First-principles data

At the HSE level, ZrAgGa₂ (#123) shows a formation energy per atom of -0.43 eV atom⁻¹.
At the HSE level, V₃Mo₃Ni₂ (#155) shows a formation energy per atom of -0.05 eV atom⁻¹.
At the DFT-LDA level, BePbZn₂S₄ (#121) shows a formation energy per atom of -0.75 eV atom⁻¹.
At the PET-OMAD-S (machine-learned potential) level, TiAuZnAl (#47) shows a formation energy per atom of -0.41 eV atom⁻¹.